Calculated properties

As4 Hf1 Pd4 Zr2 (Pm) / r²SCAN + SOC (remark: The undoped crystal's own electrons and holes change the coefficient by 10 μV/K or more up to 10²⁰ per cm³ at 300 K, up to 10²¹ at 600 K and up to 10²¹ at 900 K, and the second set's often at heavier doping and lower temperature too. Those values, of which some even have their sign reversed, hang on the overlap, and on giving electrons and holes the same relaxation time. r2SCAN can close a real gap. HSE06 gives these bands no gap) / undoped Seebeck coefficient along the best-conducting direction at 300 K: -10 μV K⁻¹ / undoped Seebeck coefficient along the best-conducting direction at 600 K: 4 μV K⁻¹ / undoped Seebeck coefficient along the best-conducting direction at 900 K: 21 μV K⁻¹ / thermopower S at 300 K (undoped, direction of second-highest electrical conductivity): -6 μV K⁻¹ / thermopower S at 600 K (undoped, direction of second-highest electrical conductivity): -2 μV K⁻¹ / thermopower S at 900 K (undoped, direction of second-highest electrical conductivity): -3 μV K⁻¹
Ba4BiAsO (I4mm), at 300 K / r²SCAN+rVV10 / ω at 50% κph accumulation: 27 cm⁻¹ / ω at 90% κph accumulation: 242 cm⁻¹
Al2 Ge1 Mg1 N4 (I-42m) / r²SCAN / square root of the per-axis mean-square displacement (MSD) of Mg at 298 K: 0.066 Å / square root of the per-axis mean-square displacement (MSD) of Al at 298 K: 0.058 Å / square root of the per-axis mean-square displacement (MSD) of Ge at 298 K: 0.053 Å / square root of the per-axis mean-square displacement (MSD) of N at 298 K: 0.062 Å
Cu2ZnSiTeSe3 (Cm) / r²SCAN (remark: signs depend on the cell's orientation) / e31 component of the piezoelectric stress tensor: -0.05 C m⁻² / e32 component of the piezoelectric stress tensor: 0.04 C m⁻² / e33 component of the piezoelectric stress tensor: 0.03 C m⁻² / e35 component of the piezoelectric stress tensor: -0.01 C m⁻²
cuspidine-type La4Ga2O9, free carriers (electrons) / HSE06 / Seebeck coefficient at 900 K and a carrier concentration of 1e+18 cm⁻³: -554 μV K⁻¹ / Seebeck coefficient at 900 K and a carrier concentration of 1e+19 cm⁻³: -357 μV K⁻¹ / Seebeck coefficient at 900 K and a carrier concentration of 1e+20 cm⁻³: -171 μV K⁻¹
Be(OH)2 (P212121), holes / HSE06 + SOC / (S²σ/τ)_max at T = 300 K: 12 ×10¹⁰ W/(m K² s) / (S²σ/τ)_max at T = 600 K: 25 ×10¹⁰ W/(m K² s) / (S²σ/τ)_max at T = 900 K: 28 ×10¹⁰ W/(m K² s)
BaSrCr2O8 (R-3), holes / r²SCAN + SOC (remark: The holes are so heavy that they may hop rather than move in bands, which the calculation assumes) / Seebeck coefficient at 600 K and a carrier concentration of 1e+18 cm⁻³: 852 μV K⁻¹ / Seebeck coefficient at 600 K and a carrier concentration of 1e+19 cm⁻³: 654 μV K⁻¹ / Seebeck coefficient at 600 K and a carrier concentration of 1e+20 cm⁻³: 456 μV K⁻¹ / Seebeck coefficient at 600 K and a carrier concentration of 1e+21 cm⁻³: 258 μV K⁻¹
Na1 O1 Rb1 (P4/nmm), absolute temperature 300 K / r²SCAN / lattice thermal conductivity (κl) along [100]: 2.4 W/m·K / κph ∥ b: 2.4 W/m·K / κ_lat (c axis): 1.1 W/m·K
MgGaAlTe2Se2 (P1), at 600 K / r²SCAN+rVV10 / ω at 50% κph accumulation: 35 cm⁻¹ / ω at 90% κph accumulation: 78 cm⁻¹
F6 Mo1 V1 (Fm-3m) / HSE06 / ε_inf: 2.37 / RI: 1.54 / birefringence magnitude: 0.000 / reflectance R (hν < Eg): 0.045 / electronic polarizability: 9.51 Å³ per formula unit
Ga3 N3 O1 Zn1 (P1) / r²SCAN + SOC / undoped Seebeck coefficient along the best-conducting direction at 900 K: -638 μV K⁻¹ / thermopower S at 900 K (undoped, direction of second-highest electrical conductivity): -679 μV K⁻¹ / intrinsic thermopower along the third most conductive direction at 900 K: -950 μV K⁻¹
F10 H1 P1 Pb2 (P-1) / HSE06 / ε_inf: 2.50 / RI: 1.58 / birefringence magnitude: 0.050 / reflectance R (hν < Eg): 0.050 / electronic polarizability: 14.2 Å³ per formula unit
SbP5 (Cm), at 600 K / r²SCAN+rVV10 / lattice thermal conductivity: 3.1 W/m·K / lattice thermal conductivity κ_pure of isotopically pure material: 3.2 W/m·K / κL at 100 nm grain size: 2.6 W/m·K / lattice component of thermal diffusivity: 1.8 mm²/s / constant-volume volumetric heat capacity ρc_v: 1.71 MJ/(m³ K) / anharmonic phonon line width in % of frequency (heat-capacity-weighted average): 2.6
iron oxychloride (Pmmn), absolute temperature 600 K / r²SCAN+U+rVV10 / size of cubic forces relative to harmonic forces in per cent for classical thermal motion: 23 / percent of heat-carrying phonon scattering due to four-phonon processes: 22 / coherence contribution to lattice thermal conductivity in percent: 5
Na2Mn(SO4)2·2H2O (P21/c) / r²SCAN+U / square root of the per-axis mean-square displacement (MSD) of Na at 298 K: 0.167 Å / square root of the per-axis mean-square displacement (MSD) of Mn at 298 K: 0.109 Å / square root of the per-axis mean-square displacement (MSD) of H at 298 K: 0.168 Å / square root of the per-axis mean-square displacement (MSD) of S at 298 K: 0.097 Å / square root of the per-axis mean-square displacement (MSD) of O at 298 K: 0.124 Å
rocksalt barium telluride (Fm-3m), free carriers (electrons) / HSE06 + SOC / Seebeck coefficient at 900 K and a carrier concentration of 1e+18 cm⁻³: -628 μV K⁻¹ / Seebeck coefficient at 900 K and a carrier concentration of 1e+19 cm⁻³: -430 μV K⁻¹ / Seebeck coefficient at 900 K and a carrier concentration of 1e+20 cm⁻³: -238 μV K⁻¹ / Seebeck coefficient at 900 K and a carrier concentration of 1e+21 cm⁻³: -83 μV K⁻¹